Task: estimate the rSCAN result for a C54 RuAl2(001) slab (film 6.6 angstroms in thickness).
Answer: workfunction 4.55 eV

Q: What does PBEsol+SOC give for a TiMn2Sb(110) slab (Fm-3m) (film 4.2 angstroms in thickness) (remark: doubtful)?
A: The workfunction is 4.05 eV.

Q: What does r2SCAN give for a TiAl(010) slab (Pmma) (film 17.4 angstroms in thickness)?
A: The workfunction is 4.02 eV.

Task: estimate the HSE06 result for a (110) film of Ba3Ca (about 14 Å thick, with Eu for the outermost Ba) (remark: doubtful: this k-mesh is coarse for a metal).
Answer: workfunction 2.51 eV

Q: What does PBEsol give for a Hf2NbAg(110) slab (P4/mmm) (film 4.8 angstroms in thickness)?
A: The workfunction is 4.12 eV.

Q: What does HISS give for a Sr3Cu4Al2(110) slab (C2/m) (film 16.0 angstroms in thickness)?
A: The workfunction is 2.92 eV.

Q: What does r²SCAN+SOC give for the (100) surface of SrAg2SbAs (P4/nmm) (11.5 Å film)?
A: The workfunction is 4.24 eV.

Task: estimate the mBEEF result for a (311)-oriented film of AuAl2 (~13 Å thick, outermost Al replaced by Sn).
Answer: workfunction 4.82 eV

Q: What does PBEsol give for a La2AgCu(110) slab (P4/mmm) (film 5.2 angstroms in thickness)?
A: The workfunction is 2.74 eV.

Q: What does PBEsol give for a La4YAu5(110) slab (P4/mmm) (film 5.2 angstroms in thickness)?
A: The workfunction is 2.87 eV.

Q: What does AM05 give for a Pd2AgSb(110) slab (Fm-3m) (film 9.1 angstroms in thickness)?
A: The workfunction is 4.47 eV.

Q: What does LDA give for an AuCd-type MoPt(110) slab (film 4.6 angstroms in thickness)?
A: The workfunction is 5.11 eV.